Computed values

V₂CoPd in P4/mmm / r2SCAN meta-GGA / DOS within ~0.4 eV of EF: 0.988 states/eV per atom
Zr₂CuTe₄ in I4₁/amd / r2SCAN+SOC / DOS within ~0.4 eV of EF: 0.474 states/eV per atom
A15 Nb₃Al, rhodium on the niobium site, substitution level 1/24 / r2SCAN meta-GGA / DOS within ~0.4 eV of EF: 1.050 states/eV per atom
famatinite-type Cu₃SbSe₄, platinum on the antimony site, substitution level 1/4 / OFR2 / DOS within ~0.4 eV of EF: 0.430 states/eV per atom